DFT results

crystal & space group & case & functional & remark & result \\
\hline
α-quartz SiO₂ & P3₂21 & C(O)–Fᵢ center, charge 0, spin 1/2, about C1 symmetry, nucleus: O with 2 Si at 1.61 Å, 2.77 Å from the atom with the most spin & HSE06 & - & isotropic ¹⁷O hyperfine constant A_iso -6.64 MHz; ¹⁷O anisotropic HFCC A_aniso (A∥ = A_iso + 2A_aniso) -2.74 MHz; quadrupolar coupling constant χ of oxygen-17 -4.83 MHz; ηQ 0.34; atomic spin population (Voronoi partitioning) 0.017 electrons; s contribution to the site's PAW-sphere spin magnetisation 0.001 electrons \\
monoclinic HfO2 & P21/c & P on O's site, charge 0, spin 1/2, on the O site with 3 Hf at a mean 2.08 Å, about C1 symmetry, nucleus: O with 3 Hf at 2.06 to 2.17 Å, 2.59 Å from the atom with the most spin & HSE06 & this charge is never the stable one & isotropic ¹⁷O hyperfine constant A_iso -13.6 MHz; ¹⁷O anisotropic HFCC A_aniso (A∥ = A_iso + 2A_aniso) -5.79 MHz; atomic spin population (Voronoi partitioning) 0.036 electrons; s contribution to the site's PAW-sphere spin magnetisation 0.002 electrons; p-projected spin magnetization within the atom's PAW sphere 0.028 electrons \\
β-Si₃N₄ & - & Mg(Si)–O(N) center, charge 0, spin 1/2, on the N site with 3 Si at a mean 1.74 Å, about C1 symmetry, nucleus: O with 2 Si at 1.68 to 1.70 Å and 1 Mg at 1.96 Å, part of the defect, 3.2 Å from the atom with the most spin & r²SCAN on HSE06 geometries & in a test radical the isotropic part was over 25% off the all-electron value & isotropic ¹⁷O hyperfine constant A_iso 1.48 MHz; ¹⁷O anisotropic HFCC A_aniso (A∥ = A_iso + 2A_aniso) -0.22 MHz \\
monoclinic ZrO₂ & - & Fe(Zr), charge -1, spin 5/2, about C1 symmetry, nucleus: O with 1 Fe at 1.97 Å and 2 Zr at 2.07 to 2.14 Å, 1.97 Å from the atom with the most spin & HSE06 & - & isotropic ¹⁷O hyperfine constant A_iso -13.3 MHz; ¹⁷O anisotropic HFCC A_aniso (A∥ = A_iso + 2A_aniso) -2.42 MHz; quadrupolar coupling constant χ of oxygen-17 -2.22 MHz; ηQ 0.22; atomic spin population (Voronoi partitioning) 0.142 electrons; s contribution to the site's PAW-sphere spin magnetisation 0.008 electrons \\
beta-Ga₂O₃ & - & Nᵢ, charge 0, spin 1/2, about C1 symmetry, nucleus: O with 3 Ga at 1.83 to 1.94 Å, 2.88 Å from the atom with the most spin & r²SCAN on HSE06 geometries & in a test radical the isotropic part was over 25% off the all-electron value & isotropic ¹⁷O hyperfine constant A_iso -6.69 MHz; ¹⁷O anisotropic HFCC A_aniso (A∥ = A_iso + 2A_aniso) -2.53 MHz \\
InGaZnO₄ & P2/m & P(O), Ga and Zn ordered in rows, charge 0, spin 1/2, on the O site with 2 Ga and 2 Zn at a mean 2.03 Å, about Cs symmetry, nucleus: O with 1 Ga at 1.84 Å and 2 Zn at 1.95 to 1.98 Å, 2.87 Å from the atom with the most spin, mean of 2 alike & DD-PBE0 on HSE06 geometries & this charge is never the stable one & isotropic ¹⁷O hyperfine constant A_iso -48.9 MHz; ¹⁷O anisotropic HFCC A_aniso (A∥ = A_iso + 2A_aniso) -12.2 MHz; quadrupolar coupling constant χ of oxygen-17 4.69 MHz; atomic spin population (Voronoi partitioning) 0.075 electrons \\
zincite (ZnO) & - & Vac(O)–Vac(Zn) center, charge +2, spin 1, about Cs symmetry, nucleus: O with 3 Zn at 1.90 to 1.91 Å, 3.38 Å from the atom with the most spin & DD-PBE0 on HSE06 geometries & - & isotropic ¹⁷O hyperfine constant A_iso -7.06 MHz; ¹⁷O anisotropic HFCC A_aniso (A∥ = A_iso + 2A_aniso) -5.60 MHz; quadrupolar coupling constant χ of oxygen-17 1.81 MHz; atomic spin population (Voronoi partitioning) 0.076 electrons \\
sinoite (Si₂N₂O) & - & O(N), charge -2, spin 1/2, about C1 symmetry, nucleus: O with 2 Si at 1.60 to 1.66 Å, 1.66 Å from the atom with the most spin & DD-PBE0 on HSE06 geometries & this charge is never the stable one & isotropic ¹⁷O hyperfine constant A_iso -28.8 MHz; ¹⁷O anisotropic HFCC A_aniso (A∥ = A_iso + 2A_aniso) -4.19 MHz; quadrupolar coupling constant χ of oxygen-17 -4.99 MHz; atomic spin population (Voronoi partitioning) 0.033 electrons \\
MgO & Fm-3m & C on O's site, charge +3, spin 1/2, about Cs symmetry, nucleus: O with 6 Mg at 1.99 to 2.15 Å, 3.94 Å from the atom with the most spin, mean of 2 alike & PBEsol on HSE06 geometries & this charge is never the stable one & isotropic ¹⁷O hyperfine constant A_iso -1.05 MHz; ¹⁷O anisotropic HFCC A_aniso (A∥ = A_iso + 2A_aniso) -0.53 MHz; quadrupolar coupling constant χ of oxygen-17 -0.42 MHz; atomic spin population (Voronoi partitioning) 0.003 electrons \\
alpha-Al₂O₃ & R3̄c & Feᵢ, charge +3, spin 1/2, about Ci symmetry, nucleus: O with 1 Fe at 1.89 Å and 4 Al at 1.90 to 2.14 Å, 1.89 Å from the atom with the most spin, mean of 2 alike & PBEsol on HSE06 geometries & - & isotropic ¹⁷O hyperfine constant A_iso -1.39 MHz; ¹⁷O anisotropic HFCC A_aniso (A∥ = A_iso + 2A_aniso) -2.67 MHz; atomic spin population (Voronoi partitioning) 0.002 electrons \\
HfZrO₄ & Pc & Ti(Hf), polar orthorhombic phase, Hf and Zr in alternate (001) planes, charge -2, spin 1, about C1 symmetry, nucleus: O with 2 Zr at 2.09 to 2.21 Å, 1 Hf at 2.13 Å and 1 Ti at 2.26 Å, 2.26 Å from the atom with the most spin & HSE06 & - & isotropic ¹⁷O hyperfine constant A_iso 0.82 MHz; ¹⁷O anisotropic HFCC A_aniso (A∥ = A_iso + 2A_aniso) -0.81 MHz; quadrupolar coupling constant χ of oxygen-17 -1.35 MHz; ηQ 0.70; atomic spin population (Voronoi partitioning) 0.035 electrons; p-projected spin magnetization within the atom's PAW sphere 0.004 electrons \\
tetragonal GeO₂ & - & Cu(Ge), charge -1, spin 1, about D2h symmetry, nucleus: O with 3 Ge at 1.87 to 1.91 Å, 4.43 Å from the atom with the most spin, mean of 8 alike & r²SCAN on HSE06 geometries & in a test radical the isotropic part was over 25% off the all-electron value & isotropic ¹⁷O hyperfine constant A_iso -1.16 MHz; ¹⁷O anisotropic HFCC A_aniso (A∥ = A_iso + 2A_aniso) -0.82 MHz \\
hexagonal La2O3 & P-3m1 & vacancy of O next to a vacancy of O, charge +1, spin 1/2, on the O site with 6 La at a mean 2.73 Å and the O site with 4 La at a mean 2.39 Å, about Cs symmetry, nucleus: O with 6 La at 2.55 to 2.80 Å, 6.18 Å from the atom with the most spin, mean of 2 alike & PBEsol on HSE06 geometries & - & isotropic ¹⁷O hyperfine constant A_iso -4.60 MHz; ¹⁷O anisotropic HFCC A_aniso (A∥ = A_iso + 2A_aniso) -0.71 MHz; quadrupolar coupling constant χ of oxygen-17 0.35 MHz; atomic spin population (Voronoi partitioning) 0.007 electrons \\
rutile TiO₂ & - & Vac(O)–Vac(Ti) center, charge -1, spin 1/2, about C1 symmetry, nucleus: O with 2 Ti at 1.75 to 1.86 Å, 2.77 Å from the atom with the most spin & DD-PBE0 on HSE06 geometries & this charge is never the stable one & isotropic ¹⁷O hyperfine constant A_iso -4.34 MHz; ¹⁷O anisotropic HFCC A_aniso (A∥ = A_iso + 2A_aniso) -4.32 MHz; quadrupolar coupling constant χ of oxygen-17 -0.86 MHz; atomic spin population (Voronoi partitioning) 0.027 electrons \\